{"compound": "Ga2AlN2P", "space_group": "P3m1", "method": "DFT (LDA)", "mean density of states in a window of roughly ±0.2 eV centred on EF [states/eV per atom]": 0.085}
{"compound": "InPd2Au2", "space_group": "C2/m", "system": "constrained to the Au2Cu2In lattice", "method": "optB88-vdW", "mean density of states in a window of roughly ±0.2 eV centred on EF [states/eV per atom]": 0.350}
{"compound": "ZrNb2Al", "space_group": "P4/mmm", "method": "DFT (r2SCAN)", "mean density of states in a window of roughly ±0.2 eV centred on EF [states/eV per atom]": 0.962, "isotropically averaged Drude plasma energy [eV]": 4.610, "in-plane Drude plasma frequency [eV]": 4.516, "unscreened plasma frequency along c [eV]": 4.791, "direction-averaged ρλ [10⁻¹⁶ Ω m²]": 9.301, "resistivity–mean free path product in the basal plane [10⁻¹⁶ Ω m²]": 9.844}
{"compound": "La2InTe", "space_group": "P4/mmm", "method": "DFT (r2SCAN)", "mean density of states in a window of roughly ±0.2 eV centred on EF [states/eV per atom]": 0.837, "Fermi-surface average of vF [10⁵ m/s]": 3.490, "isotropically averaged Drude plasma energy [eV]": 3.125, "in-plane Drude plasma frequency [eV]": 2.934, "unscreened plasma frequency along c [eV]": 3.476, "direction-averaged ρλ [10⁻¹⁶ Ω m²]": 21.57}
{"compound": "AuPdSr2N", "space_group": "P4/mmm", "system": "constrained to the Sr2PdCuN lattice", "method": "MS-B86bl", "mean density of states in a window of roughly ±0.2 eV centred on EF [states/eV per atom]": 0.316}
{"compound": "Ti3NbGe2", "space_group": "I4mm", "method": "r2SCAN+D3(BJ)-ATM", "mean density of states in a window of roughly ±0.2 eV centred on EF [states/eV per atom]": 0.726}
{"compound": "Ti2WTa2", "space_group": "I4mm", "method": "DFT (PBEsol)", "mean density of states in a window of roughly ±0.2 eV centred on EF [states/eV per atom]": 1.712, "isotropically averaged Drude plasma energy [eV]": 6.032, "in-plane Drude plasma frequency [eV]": 6.728, "unscreened plasma frequency along c [eV]": 4.315, "direction-averaged ρλ [10⁻¹⁶ Ω m²]": 5.185, "resistivity–mean free path product in the basal plane [10⁻¹⁶ Ω m²]": 4.234}
{"compound": "HfTiCN", "space_group": "Pmm2", "system": "constrained to the TiNbCN lattice", "method": "AM05", "mean density of states in a window of roughly ±0.2 eV centred on EF [states/eV per atom]": 0.647, "Fermi-surface average of vF [10⁵ m/s]": 2.766}
{"compound": "HfSc2O2", "space_group": "Immm", "method": "DFT (r2SCAN)", "mean density of states in a window of roughly ±0.2 eV centred on EF [states/eV per atom]": 0.502}
{"compound": "Sr2Fe2OS2H2", "space_group": "I4/mmm", "method": "DFT (PBEsol)", "mean density of states in a window of roughly ±0.2 eV centred on EF [states/eV per atom]": 0.540, "spin polarization near EF [%]": -26.12, "largest single-site spin moment (m_max) [μB]": 2.864}
{"compound": "AlCu2Ta", "space_group": "P4/mmm", "method": "DFT (LDA)", "remark": "doubtful", "mean density of states in a window of roughly ±0.2 eV centred on EF [states/eV per atom]": 0.489, "Fermi-surface average of vF [10⁵ m/s]": 5.865}
{"compound": "VO3", "space_group": "P6_322", "method": "DFT (LDA)", "remark": "doubtful: the run may have ended in a false, metastable or unconverged electronic or spin state", "mean density of states in a window of roughly ±0.2 eV centred on EF [states/eV per atom]": 0.807, "largest single-site spin moment (m_max) [μB]": 0.000}
{"compound": "Sn3S5Te", "space_group": "Cm", "system": "on the lattice of W3S5Te", "method": "r2SCAN+D3(BJ)", "mean density of states in a window of roughly ±0.2 eV centred on EF [states/eV per atom]": 0.319}
{"compound": "AlB2-type HfB2", "system": "+2% uniaxial deformation along [1-100], cell otherwise fixed", "method": "hybrid DFT (HSE06)", "mean density of states in a window of roughly ±0.2 eV centred on EF [states/eV per atom]": 0.090, "strain energy [meV/atom]": 7.476, "longitudinal stress in uniaxial tension (+) or compression (−) [GPa]": 11.94}
{"compound": "Ga2IrBa", "space_group": "R-3m", "method": "vdW-DF3-opt2", "mean density of states in a window of roughly ±0.2 eV centred on EF [states/eV per atom]": 0.720, "Fermi-surface average of vF [10⁵ m/s]": 5.135}
{"compound": "Al4Pb", "space_group": "I4/m", "method": "hybrid DFT (HSE06)", "mean density of states in a window of roughly ±0.2 eV centred on EF [states/eV per atom]": 0.361}